First-principles data

When V5As (No. 65) is calculated with DFT-r2SCAN, the real part of the dielectric function at 633 nm is 2.4 and the imaginary part of the dielectric function at 633 nm is 23.